| Compound | Space group | System | Functional | Work function [eV] |
|---|---|---|---|---|
| Ni4As3Bi(100) | Imm2, no. 44 | 3.7 Å slab | PBEsol | 4.47 |